First-principles data

monoclinic SSe3Sn4 [Pm] | r2SCAN+rVV10 | effective mass of electrons 0.24 m0
ZnSiAsP [P-4], 2 + 2 superlattice | HSE06 | effective mass of electrons 0.38 m0